- BaAg$_{2}$CuF$_{8}$ in No. 82: DFT (r2SCAN) E$_{form}$ -2.1 eV/atom
- ZrMo$_{6}$P$_{4}$ in No. 187: DFT (r2SCAN) E$_{form}$ -0.6 eV/atom
- Mg$_{8}$SSe$_{7}$ in No. 156: DFT (LDA) (remark: doubtful: it includes the strain energy of another functional's geometry) E$_{form}$ -1.3 eV/atom
- Cd4Pd2GaAl in P-6m2: PET-OMat-S (machine-learned potential) E$_{form}$ -0.3 eV/atom
- AgCu$_{5}$P in No. 123: DFT (r2SCAN) E$_{form}$ 0.0 eV/atom
- Y4Ir7Ge6 in Im-3m: PET-OMAD-S (machine-learned potential) E$_{form}$ -0.9 eV/atom
- ZrPd$_{2}$NiGe$_{2}$ in No. 115: DFT-PBEsol E$_{form}$ -0.4 eV/atom
- CaZnIn in No. 12: DFT (LDA) (remark: doubtful: it includes the strain energy of another functional's geometry) E$_{form}$ -0.4 eV/atom
- Hg$_{3}$Be$_{5}$S$_{7}$Se in No. 156: BEEF-vdW (remark: doubtful: it includes the strain energy of another functional's geometry) E$_{form}$ -0.5 eV/atom
- AgCuCd$_{4}$ in No. 12: PET-OMat-S (machine-learned potential) E$_{form}$ 0.0 eV/atom
- Zn$_{3}$HgS$_{3}$Se in No. 38: PET-OMat-S (machine-learned potential) E$_{form}$ -0.6 eV/atom
- SrCaGeO$_{4}$ in No. 63: DFT-PBEsol E$_{form}$ -2.6 eV/atom
- A15 Cr$_{3}$Os: DFT (LDA) (remark: doubtful: it includes the strain energy of another functional's geometry) E$_{form}$ 0.0 eV/atom
- TiTaRu$_{2}$Al$_{4}$ in No. 99: PET-OMat-S (machine-learned potential) E$_{form}$ -0.4 eV/atom
- Be$_{8}$HfTi$_{3}$ in No. 69: DFT (r2SCAN) E$_{form}$ -0.2 eV/atom
- Pt2CoAl3 in P4/mmm: r²SCAN-L E$_{form}$ -0.8 eV/atom
- Co$_{5}$AgAl$_{6}$ in No. 65: SCAN+rVV10 (remark: doubtful: it includes the strain energy of another functional's geometry) E$_{form}$ -0.5 eV/atom
- CoPtPdNi in No. 10: r²SCAN+rVV10 (remark: doubtful: it includes the strain energy of another functional's geometry) E$_{form}$ 0.0 eV/atom
- Sn$_{2}$Hg$_{3}$Se$_{2}$Te$_{3}$ in No. 12: DFT (r2SCAN) E$_{form}$ -0.2 eV/atom
- AcInOTe2 in P4/nmm: DFT (r2SCAN) E$_{form}$ -1.8 eV/atom
- Fe$_{4}$Co$_{3}$NiB$_{4}$ in No. 38: MS1 (remark: doubtful: it includes the strain energy of another functional's geometry) E$_{form}$ -0.2 eV/atom
- AuPb in No. 194: PET-OMat-S (machine-learned potential) E$_{form}$ -0.1 eV/atom
- RbMgAgTe$_{2}$ in No. 119: hybrid DFT (HSE06) E$_{form}$ -0.9 eV/atom
- CrCu$_{5}$ in No. 123: DFT-PBEsol (remark: not the ground state; doubtful) E$_{form}$ 0.1 eV/atom